Simulation summary

[DFT (LDA)] tetragonal Co₂LaSiP (I4mm, #107): DOS within ~0.2 eV of E_F = 0.647 states/eV per atom, electron spin polarization in an energy window around E_F = 22.24 %, maximum site-projected spin moment = 0.563 μB
[DFT-HSE06] hexagonal Ag₃Te (P6₃/mmc, #194): DOS within ~0.2 eV of E_F = 0.118 states/eV per atom